Simulation summary

AlBInP₃ (Cm), uniaxial [010] strain of -1.2% by PET-MAD-S 1.6 (machine-learned potential) => volume 18 Å³ per atom
ordered Mg₀.₅Cd₀.₅Te₀.₅S₀.₅ (Pm) by r2SCAN => formation energy -0.9 eV per atom
AlScZr₂ (P4/mmm) by HSE06 => lowest optical phonon at the zone centre (negative if imaginary) 130.2 cm⁻¹
Bi₃F₄S₄Sb (Pm) by rVV10 (remark: doubtful) => hole mass (harmonic mean over directions) 1.534 m_e
BeCuP (R-3m) by PET-OMAD-S (machine-learned potential) => elastic constant C44 51.30 GPa, Poisson's ratio (Hill average) 0.350, longitudinal speed of sound in a polycrystal 6.304 km/s, transverse speed of sound in a polycrystal 3.026 km/s, elastic Debye temperature 439.1 K
H₄La₄S₂SeTe (C2/m), -0.75% isotropic strain within the (010) plane by DSH+SOC => calculated smallest direct gap 2.955 eV
HfSn2S6 (R-3), at 2 GPa by optPBE-vdW (remark: without LO-TO splitting) => highest zone-center phonon frequency 324 cm⁻¹
ScZn₂ (P-3m1) by PBEsol (remark: without LO-TO splitting) => highest zone-center phonon frequency 255 cm⁻¹
cubic BaSnO3 (Pm-3m) by PBEsol => birefringence (extraordinary less ordinary index) 0.000
CuAu-ordered CuAlSe2 (P-4m2) by r²SCAN+D3(BJ) (remark: without LO-TO splitting) => highest zone-center phonon frequency 379 cm⁻¹
O₂Pb (Fm-3m) by LDA => formation energy -1.1 eV per atom [expt.: O2Pb (tetragonal, P42/mnm): formation enthalpy = -277.4 kJ/mol (298 K)]
ordered Ga₀.₄Al₀.₆P₀.₆Sb₀.₄ (R3m) by PBEsol => calculated band gap 0.0 eV
CuGa₄InS₈ (P-42m) by PBEsol => formation energy -0.6 eV per atom
LiYPdSi (F-43m) by PBEsol (remark: doubtful) => mean electronic relative permittivity 20.00, mean lattice thermal conductivity at 300 K 3.300 W/(m K), mean lattice thermal conductivity at 300 K with a single isotope of each element 3.357 W/(m K), long-wavelength refractive index (mean over directions) 4.472
Hg₃Se₄Te₂Zn₃ (Cm), at 2 GPa by HSE06 => calculated smallest direct gap 0.865 eV
In₂IrRh (Pmmm) by SOGGA => formation energy -0.3 eV per atom
LiN₂Ta (I-42d) by PBEsol => shear modulus (Hill average) 43.34 GPa, Young's modulus (Hill average) 109.8 GPa, elastic constant C11 109.0 GPa, elastic constant C12 42.28 GPa, elastic constant C13 71.03 GPa
HfSn2 (Cmcm) by r2SCAN => density of states within about 0.2 eV of the Fermi level 0.322 states/eV per atom
K₂NaS₂SbSe₂ (Fmm2) by r2SCAN => mean electronic relative permittivity 4.196, long-wavelength refractive index (mean over directions) 2.048
WTaNbAl9 (Fmm2) by HSE06 => volume 15 Å³ per atom
cinnabar-type CdTe (P3₁21) by r2SCAN => lowest optical phonon at the zone centre (negative if imaginary) 16.36 cm⁻¹
AgAuPt₂Zr₈ (I4/mmm), -1.6% isotropic strain within the (100) plane by EAM (force field) (remark: without LO-TO splitting) => highest zone-center phonon frequency 194 cm⁻¹
CrMgO₆Sr₂ (I4/m) by PBEsol => volume 11 Å³ per atom
Cs2LiScCl6 (P-3m1) by r²SCAN-L => formation energy -2.3 eV per atom
Al5P2As3 (C2) by r2SCAN => mean distance from the Al site to its 4 nearest neighbours 2.424 Å
C₂NTi₃ (P-3m1) by PBEsol => density of states within about 0.2 eV of the Fermi level 0.234 states/eV per atom
CuAl4 (P-6m2) by PBEsol => volume 15 Å³ per atom
AgPt (P4/mmm), m/n superlattice, m = 1, n = 1 by HSEsol+SOC => calculated band gap 0.0 eV
CaSnZn (P6₃/mmc) by PBEsol => resistivity times mean free path, ρλ (along c) 42.79 10⁻¹⁶ Ω m²
GaIn₂LaSc₂ (I4/mmm) by r2SCAN => density 6.146 g/cm³, mean distance to the nearest neighbour 3.068 Å, lattice constant a 5.094 Å, lattice constant c 21.99 Å, mean distance from In to its 13 nearest neighbours 3.279 Å, mean distance from Ga to its 13 nearest neighbours 3.317 Å
CsCl-type InPd by LAK => density of states within about 0.2 eV of the Fermi level 0.326 states/eV per atom, mean Fermi velocity 10.86 10⁵ m/s
NbW2Mo2C5 (P3m1) by MACE-MPA-0 (machine-learned potential) (remark: without LO-TO splitting) => highest zone-center phonon frequency 630 cm⁻¹